Simulation summary

triclinic Rb-feldspar (RbAlSi3O8) by DD-RSH-CAM -> calculated band gap energy Eg from DD-RSH-CAM 9.89 eV
SrAlSiN3 (P21) by DD-RSH-CAM -> calculated band gap energy Eg from DD-RSH-CAM 5.47 eV